Calculated properties

Compound & System & Theory & Minimum Nb-Nb interatomic distance in the cluster [Å] & Nearest-neighbor distance to a surface O atom [Å] & Cluster-projected net spin moment, Hirshfeld scheme [μB] & Metal–support adhesion energy of the whole cluster, with the free cluster held in its adsorbed shape (positive if bound) [eV] \\
\hline
supported Nb_5 cluster on bare α-Al2O3(0001) & most stable three-dimensional or standing geometry & r2SCAN+rVV10 & 2.29 & 2.13 & 1.0 & 7.48 \\